We ran PBEsol on randomly distributed Ta_Al substitutional defects in nickel monoaluminide (space group Pm3̄m, #221) (2.8 per 100 lattice sites, or 6% of the Al sites, begun with parallel moments) and found that its approximate percentage of the projected density of states at EF on Ni atoms is 85 %, its approximate percentage of the projected density of states at EF on Al atoms is 8 % and its approximate percentage of the projected density of states at EF on Ta atoms is 8 %.

We ran r2SCAN on PBEsol geometries on Ru₃₅Nb₆₅ (amorphous) (melt-quenched) (remark: not fully relaxed; a learned potential made the glass) and found that its rough fraction of the site-projected N(EF) on Ru sites is 36 % and its rough fraction of the site-projected N(EF) on Nb sites is 64 %.